With DFT (r2SCAN), we obtain for Vac$_\text{Te}^{×}$ (6-fold site) in La4 Te7 (Cmm2, No. 35) (supercell size: 33 atoms) a density of states within about 0.4 eV of the Fermi level of 0.198 states/eV per atom.

With r2SCAN+D3(BJ), we obtain for Vac$_\text{N}^{×}$ in Al2 N1 Y6 (Fm$\bar{3}$m, No. 225) (supercell size: 36 atoms) a density of states within about 0.4 eV of the Fermi level of 0.824 states/eV per atom.